VNi2Ga intermetallic (P6_3/mmc), neutral N interstitial defect, simulation box of 32 atoms | DFT-LDA | density of states N(E) averaged over approximately EF ± 0.4 eV 0.745 states/eV per atom
Hf3Sc3Au8 intermetallic (Amm2) | PET-OMAD-S (machine-learned potential) | Hill-averaged shear modulus GH 54.52 GPa | Young's modulus E in the Hill approximation 143.0 GPa | highest Γ-point phonon frequency of the simulation cell 233.6 1/cm | energy relative to the composition-weighted average of Sc3Au4 and Hf3Au4 in their I4/mmm forms 8.913 meV atom⁻¹ | Poisson's ratio from the Hill-averaged bulk and shear moduli 0.312 | longitudinal acoustic velocity (polycrystalline average) 3.720 km s⁻¹
NbNi2Al5 intermetallic (I4/mmm) | GGA-PBEsol | elastic constant C33 237.6 GPa | elastic constant C44 108.5 GPa | Poisson's ratio from the Hill-averaged bulk and shear moduli 0.238 | longitudinal acoustic velocity (polycrystalline average) 7.174 km s⁻¹ | S-wave velocity of the polycrystalline material 4.204 km s⁻¹ | Debye temperature from elastic constants 579.4 K
strontium palladium antimonide SrPdSb (P6_3/mmc) | AM05 | density of states N(E) averaged over approximately EF ± 0.4 eV 0.695 states/eV per atom
kotulskite (PdTe) (P63/mmc), S substituting for Te, 1 in 16 | r2SCAN meta-GGA | a-axis lattice constant 4.152 Å | lattice constant c 5.743 Å | average distance from the dopant site to its 6 nearest neighbors 2.715 Å | relative change in volume per atom -1.438 %
AgAuCuSn intermetallic, (010)-cut slab, ~9 Å thick, indexed on the ordered crystal's axes, outermost Ag replaced by In | r2SCAN meta-GGA | density of states N(E) averaged over approximately EF ± 0.2 eV 0.342 states/eV per atom
magnesium hafnium oxide Mg2HfO4 (C2/m) | r2SCAN meta-GGA | volume per atom 12.8 A^3/atom
silver oxide Ag2O3 (Fdd2), substitutional Se on the Ag site, with 12.5% selenium | r2SCAN meta-GGA | theoretical max. energy gap near EF 0.273 eV | theoretical occupied-unoccupied gap 0.000 eV
indium tin antimonide InSnSb (R3m) | TM | density of states N(E) averaged over approximately EF ± 0.4 eV 0.424 states/eV per atom
RbK2Bi intermetallic (P-6m2), substitutional Ba on the K site (next to 3 Bi and 6 K), 1 in every 12 substituted | MS1 (remark: doubtful: the moment doesn't fit the electron count, so bands are partly filled on this k-mesh) | M_tot per cell 0.750 μB | maximum spin magnetic moment on a single atom 0.034 μB
scandium aluminum chloride ScAlCl6 (R3) | DFT-LDA (remark: doubtful: it includes the strain energy of another functional's geometry) | energy relative to the composition-weighted average of ScCl3 and AlCl3 in their R-3 forms 10.96 meV atom⁻¹
Nb5Bi (Cmmm), (100) surface, 6.9 Å film | rMS-RPBEl (remark: doubtful: it includes the strain energy of another functional's geometry) | surface formation energy 1.84 J/m^2
barium hafnium zirconium oxide Ba3Hf2ZrO9 (P-3m1), substitutional N on the O site (next to 1 Hf and 1 Zr), 1 in every 18 substituted | HSE06 hybrid DFT (remark: doubtful: it includes the strain energy of another functional's geometry) | substitution energy E_sub 5.81 eV
NbWMo2 intermetallic (Immm) | vdW-DF3-opt2 | density of states N(E) averaged over approximately EF ± 0.2 eV 0.465 states/eV per atom | average Fermi velocity 7.529 10⁵ m/s
magnesium cadmium telluride MgCd6Te7 (R3m), substitutional vanadium on the Cd site (site 1 of 6), 1 in every 18 substituted | r2SCAN meta-GGA | M_tot per cell 3 μB | maximum spin magnetic moment on a single atom 2.675 μB
Y2Se3S (P1) | HSE06 hybrid DFT | Hill-averaged shear modulus GH 26.63 GPa | Young's modulus E in the Hill approximation 70.39 GPa | energy relative to the composition-weighted average of YS2 and YSe2 in their C2/m forms 19.39 meV atom⁻¹ | Poisson's ratio from the Hill-averaged bulk and shear moduli 0.322 | longitudinal acoustic velocity (polycrystalline average) 4.572 km s⁻¹ | S-wave velocity of the polycrystalline material 2.345 km s⁻¹
Sc2Rh3Ga intermetallic (P-3m1) | PET-OMat-S (machine-learned potential) | volume per atom 15.8 A^3/atom
Ti3SnO8 (P2) | GGA-PBEsol | energy relative to the composition-weighted average of TiO2 and SnO2 in their Pbcn forms 13.85 meV atom⁻¹
SrHfPt intermetallic (P4/nmm), (100) surface plane, film thickness 4.7 Å | HSE06 hybrid DFT | work function Φ 2.32 eV
SrCu2SiS4 (I-42m), (100) surface plane, film thickness 6.1 Å | HSE06 hybrid DFT | theoretical E_gap 2.55 eV [experimental value: bulk SrCu2SiS4 (trigonal): band gap = 3.4 eV]
AlB2-type YB2, substitutional Nb on the Y site, 1 in every 18 substituted | HSE06 hybrid DFT | density of states N(E) averaged over approximately EF ± 0.4 eV 0.235 states/eV per atom
barium ruthenium aluminum oxide Ba2RuAlO6 (Fm-3m) | PBEsol+DMFT (remark: not the ground state) | largest long-lived d-shell local moment in the paramagnetic state 2.323 μB | largest instantaneous d-shell moment m_inst 2.647 μB
Hf5Zr7Fe2Ni2 intermetallic (C2) | PET-OMat-S (machine-learned potential) | Hill-averaged shear modulus GH 41.98 GPa | Young's modulus E in the Hill approximation 111.5 GPa | highest Γ-point phonon frequency of the simulation cell 199.7 1/cm | energy relative to the composition-weighted average of Hf6FeNi and Zr6FeNi in their I4/mmm forms 10.14 meV atom⁻¹ | Poisson's ratio from the Hill-averaged bulk and shear moduli 0.328 | longitudinal acoustic velocity (polycrystalline average) 4.154 km s⁻¹
gold gallium telluride AuGaTe2 (P1), substitutional I on the Te site (site 1 of 4), 1 in every 12 substituted | rev-vdW-DF2 (remark: doubtful: it includes the strain energy of another functional's geometry) | substitution energy E_sub -0.05 eV